Calculated properties

zircon-type ZrSiO4, Gd replacing Zr, in the growth that favours it most, with chemical potentials relative to the elements of -8.32 eV for Gd and -9.29 eV for Zr by r²SCAN with HSE06 band edges + a polaron self-interaction correction (remark: the guest's 4f shell is frozen; not checked against measurements) → defect formation energy at the valence band maximum (q = 0) 2.32 eV
hafnium zirconate (No. 65), F in an interstitial position, in the growth that favours it most, with chemical potentials relative to the elements of -2.81 eV for F by r²SCAN with HSE06 band edges (remark: a lower state may be missing; the guest may have taken a host atom's site; the host itself is unstable; the chemical potentials are unsure; not checked against measurements) → defect formation energy at the valence band maximum (q = +1) 0.50 eV
rutile SnO2 (P42/mnm), interstitial Cl, in the growth that favours it most, with chemical potentials relative to the elements of -1.2 eV for Cl by r²SCAN with HSE06 band edges + a polaron self-interaction correction (remark: a lower state may be missing; not checked against measurements) → defect formation energy at the valence band maximum (q = 0) 6.67 eV
Si2CN4 (Aea2), As on C's site, with chemical potentials relative to the elements of 0 eV for As and 0 eV for C by r²SCAN with HSE06 band edges + a polaron self-interaction correction (remark: the host itself is unstable; the chemical potentials are unsure; not converged with the cell's size; not checked against measurements) → defect formation energy at the valence band maximum (q = 0) 2.45 eV
trigonal tellurium, Cr in an interstitial position, in the growth that favours it most, with chemical potentials relative to the elements of -1.16 eV for Cr by r²SCAN+rVV10 with HSE06 band edges (remark: an unsure finite-size correction; a lower state may be missing; not checked against measurements) → defect formation energy at the valence band maximum (q = +2) 1.30 eV, defect formation energy at the valence band maximum (q = +1) 1.47 eV, defect formation energy at the valence band maximum (q = 0) 2.04 eV, formation energy ΔEf with the Fermi level at the center of the bandgap 1.77 eV
bixbyite diindium trioxide, Ce replacing In, on the 24d site with 6 O neighbours at a mean 2.19 Å, in the growth that favours it most, with chemical potentials relative to the elements of -5.03 eV for Ce and -0.02 eV for In by r²SCAN with HSE06 band edges + a polaron self-interaction correction (remark: not checked against measurements) → defect formation energy at the valence band maximum (q = 0) 0.09 eV
zircon-type hafnium(IV) silicate, Ge replacing Hf, in the growth that favours it most, with chemical potentials relative to the elements of -3.25 eV for Ge and -9.45 eV for Hf by r²SCAN with HSE06 band edges (remark: not checked against measurements) → defect formation energy at the valence band maximum (q = +2) 1.92 eV, defect formation energy at the valence band maximum (q = 0) 2.84 eV, defect formation energy at the valence band maximum (q = -1) 6.77 eV, defect formation energy at the valence band maximum (q = -2) 10.60 eV, formation energy ΔEf with the Fermi level at the center of the bandgap 2.84 eV
wurtzite indium mononitride, Ge replacing In, with chemical potentials relative to the elements of -0.1 eV for Ge and 0 eV for In by r²SCAN with HSE06 band edges (remark: an unsure finite-size correction; not checked against measurements) → defect formation energy at the valence band maximum (q = +1) -1.70 eV, formation energy ΔEf with the Fermi level at the center of the bandgap -1.36 eV